Simulation summary

When a neutral v_Hg center in MgHgS2 in R3m, no. 160 (28-atom supercell) is calculated with GGA-PBEsol (remark: doubtful: the moment doesn't fit the electron count, so bands are partly filled on this k-mesh), the cell spin magnetic moment is 0.654 Bohr magnetons and the maximum local spin moment is 0.127 Bohr magnetons.

We ran PET-OMat-S (machine-learned potential) on TiCoNi2Al2 in Amm2, no. 38 and found that its E_f is -0.46 eV/atom.

When Cd6SeSTe4 in Cm, no. 8 is calculated with LDA, the harmonic mean of the directional hole effective masses is 0.122 m0.

When the (100) surface of ramsdellite MnO2 in Pnma (4.5 Å film) is calculated with LDA (remark: not the ground state), the surface formation energy is 1.23 J/m^2.

We ran GGA-PBE on the (100) surface of AuIn2 in P4/nmm (8.9 Å film) and found that its surface formation energy is 0.45 J/m^2.

We ran GGA-PBEsol on Al2PSb in R3m, no. 160 and found that its computed maximum gap around the Fermi energy is 0.362 eV and its computed HOMO-LUMO energy gap ΔE_HL is 0.362 eV.

When a (0 0 1)-oriented NbO2 surface in C2/m, no. 12 (film thickness 18.9 Å) is calculated with GGA-PBEsol, the average distance from each atom to its closest neighbor is 1.924 Å, the height difference between the highest and lowest nuclei in the film is 17.03 Å and the separation of the closest pair of atoms is 1.774 Å.

We ran GGA-PBEsol on a (11-20)-oriented MgCdTe2 surface in R3m, no. 160 (film thickness 11.4 Å) and found that its E_vac − E_CBM is 3.77 eV.